Computed values

* Hf2MoSi4Ti (Pmmm, No. 47), external pressure of 16 GPa: r²SCAN longest Mo–X distance (X = first-shell neighbor) 2.811 Å, (V − V_0)/V_0 -9.165 %
* MoW (Ama2, No. 40), +3.6% biaxial strain parallel to (010): PBEsol longest Mo–X distance (X = first-shell neighbor) 3.183 Å, ε_⊥ (normal to the (010) plane) -3.180 %
* MoSi6W2 (C222, No. 21), +0.8% biaxial strain parallel to (100): PBE longest Mo–X distance (X = first-shell neighbor) 2.720 Å, ε_⊥ (normal to the (100) plane) -0.391 %
* Mo3S8W (Pmm2, No. 25), +1% biaxial strain parallel to (010): PBE+D3(BJ) longest Mo–X distance (X = first-shell neighbor) 2.414 Å, ε_⊥ (normal to the (010) plane) -0.334 %
* MoSe8W3 (Pmm2, No. 25), [100] axis strained uniaxially by +0.8%: rev-vdW-DF2 longest Mo–X distance (X = first-shell neighbor) 2.545 Å, mean ε_trans -0.154 %
* MoTaAs3 (C2/m), -1% uniaxial strain along [100]: PBE longest Mo–X distance (X = first-shell neighbor) 2.628 Å, mean ε_trans 0.306 %
* MoNb (Cmm2, No. 35): r²SCAN longest Mo–X distance (X = first-shell neighbor) 3.224 Å
* MoS2Se2W (Pm, No. 6), -0.5% biaxial strain parallel to (001): PBE+D3(BJ) longest Mo–X distance (X = first-shell neighbor) 2.527 Å, ε_⊥ (normal to the (001) plane) 0.191 %
* MoO6Re (Pmm2, No. 25): PBEsol longest Mo–X distance (X = first-shell neighbor) 2.034 Å